Calculated properties

Formula; Symmetry; Method; Mean nearest-neighbour (NN) distance of barium for a coordination number of 6 [angstrom]; Mean nearest-neighbour (NN) distance of strontium for a coordination number of 6 [angstrom]
Sr3BaSi4N8; Cm, no. 8; DFT-PBEsol; 2.805; 2.770